rhombohedral YOF [R-3m, #166], H replacing O by DD-RSH-CAM → shortest H–Y separation, defect charge +1 2.37 Å, displacement of H from the lattice site in charge state +1 0.01 Å, shortest H–Y separation, defect charge -1 2.27 Å, displacement of H from the lattice site in charge state -1 1.91 Å